intermetallic Y12Co6In (Im-3) | r²SCAN | mean spins by Hirshfeld partitioning (Co): 0.89 μB
CrRu6Ga5 (Cmmm) | r²SCAN | mean spins by Hirshfeld partitioning (Cr): 2.48 μB